First-principles data

According to DFT-LDA, the (112̄0) facet of CuRh₃ [#166] (6.7 Å thick) (remark: doubtful: it includes the strain energy of another functional's geometry) has a surface energy of 2.99 J/m².
According to DFT-LDA, the (010) facet of SnPb₄Se₄Te [#8] (8.7 Å thick) (remark: doubtful: it includes the strain energy of another functional's geometry) has a surface energy of 0.50 J/m².
According to HSE03+SOC, the (100) facet of InBiSe₃ [#62] (9.8 Å thick) (remark: doubtful: it includes the strain energy of another functional's geometry) has a surface energy of 0.21 J/m².
According to r²SCAN, the (100) facet of SnPdRh₂ [#139] (8.1 Å thick) has a surface energy of 1.67 J/m².
At the SCAN+rVV10 level, the (010) facet of ZrCu₂Na₂S₄ [#12] (7.4 Å thick) (remark: doubtful: it includes the strain energy of another functional's geometry) shows a surface energy of 0.82 J/m².
At the r²SCAN level, the (110) facet of CaSr₅ [#123] (13.1 Å thick) shows a surface energy of 0.40 J/m².
At the PET-OMat-S (machine-learned potential) level, the (100) facet of GaCu₂AsSe₄ [#121] (5.7 Å thick) shows a surface energy of 0.46 J/m².
According to GGA-PBEsol, the (110) facet of RhSrKH₆ [#216] (5.4 Å thick) has a surface energy of 0.36 J/m².
According to BEEF-vdW, the (110) facet of Cu₃Ag₇ [#123] (8.1 Å thick) (remark: doubtful: it includes the strain energy of another functional's geometry) has a surface energy of 0.91 J/m².
At the HSE level, the (101) facet of Rb₂TeAt₆ [#87] (6.7 Å thick) shows a surface energy of 0.04 J/m².
According to GGA-PBEsol, the (112̄0) facet of Al₃In₂P₄Sb [#160] (4.1 Å thick) has a surface energy of 0.59 J/m².
At the GGA-PBEsol level, the (110) facet of MoVNb₂ [#225] (4.5 Å thick) shows a surface energy of 2.64 J/m².